GeBi2Te4 (R-3m, rhombohedral), 2D sheet, 1L
functional: vdW-DF-cx
formation energy: -0.16 eV per atom

Hf2ZrSiO8 (Pmmm, orthorhombic)
functional: PW91
formation energy: -3.19 eV per atom